| formula | case | functional | remark | result |
|---|---|---|---|---|
| reaction Rh(acac)3* + H* → Rh(acac)2* + Hacac* on Rh(111) precovered with 7.6 H per nm² | 1.57 nm² cell, Hacac: acetylacetone (enol), acac: acetylacetonate | harmonic transition-state theory on optB88-vdW//rev-vdW-DF2 | the same calculation in rev-vdW-DF2 missed its lab check on clean surfaces' barriers; the barrier may be too high, as the path starts above the reactants' lowest state; DFT didn't follow the whole path; may be too fast, as any rise to the separated fragments isn't counted | log10 of the forward rate constant in s⁻¹ at 200 °C, per site at unit coverages -4.3; log10 of the forward rate constant in s⁻¹ at 300 °C, per site at unit coverages -0.9; log10 of the forward rate constant in s⁻¹ at 400 °C, per site at unit coverages 1.5 |
| decomposition of adsorbed Ti(CH3CH(CH3)OH)(NH) to adsorbed Ti(NH) and CH3CH(CH3)OH species on the N/Ti-terminated (100) surface of TiN | - | harmonic transition-state theory on rev-vdW-DF2 | this method missed its lab check on barriers | log10 k_fwd (s⁻¹) at 200 °C 3.4; log10 k_fwd (s⁻¹) at 300 °C 5.2; log10 k_fwd (s⁻¹) at 400 °C 6.4; log10(k_rev/s⁻¹) at 300 °C, per site at unit coverages 10.8 |
| the reaction RuO(dmpd)* → RuO* + dmpd* on Ru(10-11) | dmpd: 2,4-dimethylpentadienyl | harmonic transition-state theory on optB88-vdW//rev-vdW-DF2 | the same calculation in rev-vdW-DF2 missed its lab check on barriers | log10 k_fwd (s⁻¹) at 200 °C 7.8; log10 k_fwd (s⁻¹) at 300 °C 8.8; log10 k_fwd (s⁻¹) at 400 °C 9.4; log10(k_rev/s⁻¹) at 300 °C, per site at unit coverages 7.2 |
| reaction SiI* → I* + Si* on Si-terminated TiSi(210) (axes b < c < a) | - | harmonic transition-state theory on optB88-vdW//rev-vdW-DF2 | the same calculation in rev-vdW-DF2 missed its lab check on barriers | log10 k_fwd (s⁻¹) at 200 °C 11.0; log10 k_fwd (s⁻¹) at 300 °C 11.2; log10 k_fwd (s⁻¹) at 400 °C 11.4; log10(k_rev/s⁻¹) at 300 °C, per site at unit coverages 9.3 |
| surface reaction Al(CH3)2(ads) + WOCl4(ads) → Al(CH3)2Cl(ads) + WOCl3(ads) on W(110) | - | harmonic transition-state theory on r2SCAN+rVV10//rev-vdW-DF2 | the same calculation in rev-vdW-DF2 missed its lab check on barriers; the saddle is only one stage's, and another may be higher; the barrier may be too low, as DFT didn't follow the whole path; DFT didn't follow the whole path | log10 of the forward rate constant in s⁻¹ at 200 °C, per site at unit coverages 11.9; log10 of the forward rate constant in s⁻¹ at 300 °C, per site at unit coverages 11.8; log10 of the forward rate constant in s⁻¹ at 400 °C, per site at unit coverages 11.7; log10(k_rev/s⁻¹) at 300 °C, per site at unit coverages 4.4 |
| H-transfer step from adsorbed CH2CCHCCH2 to the Mo(111) surface, CH2CCHCCH2* → CH2CCHCCH* + H* | - | harmonic transition-state theory on optB88-vdW//rev-vdW-DF2 | the same calculation in rev-vdW-DF2 missed its lab check on barriers | log10 k_fwd (s⁻¹) at 200 °C 9.2; log10 k_fwd (s⁻¹) at 300 °C 9.8; log10 k_fwd (s⁻¹) at 400 °C 10.3; log10(k_rev/s⁻¹) at 300 °C, per site at unit coverages 7.0 |
| surface reaction Ir(CH2CHCH2)(CO)2_ads → Ir(CH2CHCH2)(CO)_ads + CO_ads over Ir(211) | - | harmonic transition-state theory on rev-vdW-DF2 | this method missed its lab check on barriers | log10 k_fwd (s⁻¹) at 200 °C 12.4; log10 k_fwd (s⁻¹) at 300 °C 12.5; log10 k_fwd (s⁻¹) at 400 °C 12.6; log10(k_rev/s⁻¹) at 300 °C, per site at unit coverages 6.0 |
| fragmentation of adsorbed CH2NH into CH2 and NH adspecies on Si-terminated NiSi2(111) | - | harmonic transition-state theory on r2SCAN+rVV10//rev-vdW-DF2 | the same calculation in rev-vdW-DF2 missed its lab check on barriers | log10 k_fwd (s⁻¹) at 200 °C -2.6; log10 k_fwd (s⁻¹) at 300 °C 0.2; log10 k_fwd (s⁻¹) at 400 °C 2.1; log10(k_rev/s⁻¹) at 300 °C, per site at unit coverages 5.0; log10 of the reaction probability per incident gas molecule at 300 °C -4.0 |
| Cl–H bond cleavage (HCl* → Cl* + H*) on the F-covered (9.7 atoms/nm²) Si termination of tetragonal MoSi2(112) | 1.24 nm² of surface per periodic cell | harmonic transition-state theory on r2SCAN+rVV10//rev-vdW-DF2 | the same calculation in rev-vdW-DF2 missed its lab check on clean surfaces' barriers; the surface itself rearranges; may include a further rebuilding of the surface | log10 k_fwd (s⁻¹) at 200 °C 6.4; log10 k_fwd (s⁻¹) at 300 °C 7.3; log10 k_fwd (s⁻¹) at 400 °C 7.9 |
| reaction Mo(NH3)* → Mo* + NH3* on Mo/N-terminated β-Mo2N(001) | - | harmonic transition-state theory on r2SCAN+rVV10//rev-vdW-DF2 | the same calculation in rev-vdW-DF2 missed its lab check on barriers | log10 k_fwd (s⁻¹) at 200 °C 4.5; log10 k_fwd (s⁻¹) at 300 °C 5.9; log10 k_fwd (s⁻¹) at 400 °C 6.8 |
| Hf(NH)I3* → Hf(HI)NI2* on Hf/N-terminated HfN(100) | - | harmonic transition-state theory on RPBE//rev-vdW-DF2 | the program warned about an electronic state | log10 k_fwd (s⁻¹) at 200 °C -17.8; log10 k_fwd (s⁻¹) at 300 °C -12.3; log10 k_fwd (s⁻¹) at 400 °C -8.3; log10(k_rev/s⁻¹) at 300 °C 13.1 |
| formation of NH2* and HI* from NH3* and I* on Al-terminated γ-TiAl(110) | - | harmonic transition-state theory on rev-vdW-DF2 | this method missed its lab check on barriers; a lower minimum lies just before the saddle; only an estimate, as no saddle converged | log10 of the forward rate constant in s⁻¹ at 200 °C, per site at unit coverages -3.0; log10 of the forward rate constant in s⁻¹ at 300 °C, per site at unit coverages -0.1; log10 of the forward rate constant in s⁻¹ at 400 °C, per site at unit coverages 2.0 |